We ran PBEsol on HSE06 geometries on a nearest-neighbor P_Si–Cl_C pair in 4H-SiC (4H polytype, charge -1, spin 1/2, on the hexagonal site of C and the quasi-cubic site of Si, about C1 symmetry, nucleus: P with 3 C at 1.80 to 1.81 Å and 3 Si at 2.47 to 2.48 Å, part of the defect, 4.19 Å from the atom with the most spin) and found that its site spin magnetisation (Voronoi-cell integration) is 0.007 electrons.

When a nearest-neighbor Te_Si–Sb_Si pair in diamond cubic Si (space group No. 227) (charge 0, spin 1/2, about C3v symmetry, nucleus: Si with 4 Si at 2.35 to 2.36 Å, 5.72 Å from the atom with the most spin, mean of 6 alike) is calculated with HSE (remark: the cell is far too small for this state), the site spin magnetisation (Voronoi-cell integration) is 0.006 electrons, the local s-channel spin population (PAW-sphere projection) is 0.002 electrons and the p-orbital spin population in the atom's PAW sphere is 0.001 electrons.

When a Co_B center in cubic B1 N1 (space group No. 216) (charge -1, spin 3/2, about Td symmetry, nucleus: Co with 4 N at 1.82 Å, part of the defect and with the most spin) is calculated with DD-PBE0 on HSE06 geometries, the site spin magnetisation (Voronoi-cell integration) is 2.392 electrons.

We ran r²SCAN on HSE06 geometries on Bi on Ge's site next to S on Ge's site in diamond-cubic Ge (space group Fd-3m) (at the measured lattice, charge 0, spin 1/2, about Cs symmetry, nucleus: Ge with 4 Ge at 2.44 to 2.45 Å, 2.44 Å from the atom with the most spin, mean of 2 alike) (remark: this charge is never the stable one; sensitive to the k-mesh) and found that its site spin magnetisation (Voronoi-cell integration) is 0.059 electrons.

We ran HSE on a nearest-neighbor Hf_Si–C_Si pair in alpha-quartz SiO₂ (space group No. 154) (charge +1, spin 1/2, about C1 symmetry, nucleus: Si with 4 O at 1.61 to 1.62 Å, 3.94 Å from the atom with the most spin) and found that its site spin magnetisation (Voronoi-cell integration) is 0.000 electrons.

When a vacancy of P next to interstitial H in zinc-blende GaP (space group F-43m) (charge +1, spin 1/2, about Cs symmetry, nucleus: Ga with 1 H at 1.60 Å and 3 P at 2.35 to 2.36 Å, 3.91 Å from the atom with the most spin) is calculated with PBEsol on HSE06 geometries (remark: this charge is never the stable one), the site spin magnetisation (Voronoi-cell integration) is 0.036 electrons.

We ran r²SCAN on HSE06 geometries on F on O's site next to Hf on La's site in hexagonal La2O3 (space group P-3m1) (charge -1, spin 1/2, on the O site with 6 La at a mean 2.73 Å, about C1 symmetry, nucleus: La with 7 O at 2.30 to 2.90 Å, 3.7 Å from the atom with the most spin) (remark: the cell is far too small for this state) and found that its site spin magnetisation (Voronoi-cell integration) is 0.090 electrons.

When a nearest-neighbor S_N–Hf_Al pair in wurtzite AlN (charge +1, spin 1/2, about Cs symmetry, nucleus: Hf with 4 N at 2.03 to 2.40 Å and 1 S at 2.41 Å, part of the defect and with the most spin) is calculated with DD-PBE0 on HSE06 geometries, the site spin magnetisation (Voronoi-cell integration) is 0.506 electrons.

We ran DD-PBE0 on HSE06 geometries on a nearest-neighbor Sc_Hf–N_O pair in ferroelectric orthorhombic HfO₂ (charge +1, spin 1/2, on the O site with 3 Hf at a mean 2.10 Å, about C1 symmetry, nucleus: Sc with 6 O at 1.99 to 2.27 Å and 1 N at 2.08 Å, part of the defect, 2.08 Å from the atom with the most spin) (remark: the electron may be partly the host's own) and found that its site spin magnetisation (Voronoi-cell integration) is 0.002 electrons.

We ran PBEsol on HSE06 geometries on a nearest-neighbor Nb_Sn–Ga_Sn pair in rutile SnO₂ (space group No. 136) (charge +1, spin 1/2, about Cs symmetry, nucleus: Nb with 6 O at 1.86 to 2.09 Å, part of the defect, 4.81 Å from the atom with the most spin) and found that its site spin magnetisation (Voronoi-cell integration) is -0.001 electrons.

When a nearest-neighbor N_As–Ga_As pair in zinc blende GaAs (space group No. 216) (charge 0, spin 1, about Cs symmetry, nucleus: Ga with 3 As at 2.44 to 2.45 Å and 1 Ga at 2.59 Å, 2.59 Å from the atom with the most spin, mean of 2 alike) is calculated with PBEsol on HSE06 geometries (remark: the ground state is unsure), the site spin magnetisation (Voronoi-cell integration) is 0.197 electrons.

We ran r²SCAN on HSE06 geometries on a nearest-neighbor Zr_Al–F_O pair in alpha-Al₂O₃ (space group No. 167) (charge -1, spin 1/2, about C1 symmetry, nucleus: Zr with 5 O at 2.06 to 2.37 Å and 1 F at 2.11 Å, part of the defect and with the most spin) and found that its site spin magnetisation (Voronoi-cell integration) is 0.567 electrons.

When a nearest-neighbor Hᵢ–Sc_Hf pair in Hf1 O4 Zr1 (space group No. 7) (polar orthorhombic phase, Hf and Zr in alternate (001) planes, charge -1, spin 1/2, about C1 symmetry, nucleus: Zr with 7 O at 2.06 to 2.30 Å, with the most spin) is calculated with HSE (remark: this charge is never the stable one), the site spin magnetisation (Voronoi-cell integration) is 0.355 electrons, the local s-channel spin population (PAW-sphere projection) is 0.033 electrons, the p-orbital spin population in the atom's PAW sphere is 0.003 electrons, the d-orbital spin population in the atom's PAW sphere is 0.273 electrons and the f component of the site's PAW-sphere spin magnetisation is 0.001 electrons.

We ran HSE on a nearest-neighbor Fᵢ–B_Si pair in zinc blende SiGe (an ordered alloy, charge -1, spin 1/2, about C3v symmetry, nucleus: Si with 4 Ge at 2.40 to 2.41 Å, 3.83 Å from the atom with the most spin, mean of 3 alike) (remark: this charge is never the stable one; probably depends on the cell's size) and found that its site spin magnetisation (Voronoi-cell integration) is 0.007 electrons, its local s-channel spin population (PAW-sphere projection) is 0.001 electrons, its p-orbital spin population in the atom's PAW sphere is -0.001 electrons and its d-orbital spin population in the atom's PAW sphere is 0.001 electrons.

When a nearest-neighbor Mn_Ga–B_Ga pair in wurtzite GaN (space group No. 186) (charge -1, spin 5/2, about C1 symmetry, nucleus: Mn with 4 N at 2.07 to 2.12 Å, part of the defect and with the most spin) is calculated with DD-PBE0 on HSE06 geometries, the site spin magnetisation (Voronoi-cell integration) is 4.535 electrons.

When a nearest-neighbor Si_Zr–Si_Zr pair in monoclinic ZrO₂ (space group No. 14) (charge -1, spin 1/2, about C1 symmetry, nucleus: Zr with 7 O at 2.08 to 2.46 Å, with the most spin) is calculated with DD-PBE0 on HSE06 geometries (remark: this charge is never the stable one), the site spin magnetisation (Voronoi-cell integration) is 0.333 electrons.